DFT results

- RbPbI2Br in P4/mmm, at 1 GPa: SCAN me* 0.15 m0
- MgCu2-type SrAl2 in Fd-3m, No. 227: WC electronic density of states near the Fermi level (within about 0.2 eV) 0.512 states/eV per atom
- YKO2 in P63/mmc, No. 194, at 1.5 GPa: PBE V/N 18.7 A^3/atom
- CdInGaO4 in Imma, -0.75% biaxial strain in the (100) plane: LDA (remark: doubtful) hole effective mass (harmonic mean over directions) 1.328 m0